Calculated properties

Q: What does r²SCAN+U+rVV10 give for Ba4 Mo1 O12 Ru1 Sc1 Zn1 (Pmmn, No. 59)?
A: The shear modulus is 83 GPa and the Young's modulus is 211 GPa.

Task: estimate the r2SCAN result for Fe3 N1 S2 (Imm2, No. 44).
Answer: shear modulus 31 GPa and Young's modulus 83 GPa

Q: What does r2SCAN give for Co2 Ge1 Zn1 (Fm-3m, No. 225)?
A: The shear modulus is 85 GPa and the Young's modulus is 221 GPa.

Q: What does r²SCAN+rVV10 give for α-aluminum phosphate?
A: The shear modulus is 33 GPa and the Young's modulus is 77 GPa.
Measurements on AlPO4 (P3221) find a shear modulus of 33.02 GPa (α-quartz type, 298 K, Hill average from single-crystal constants, ultrasonic pulse).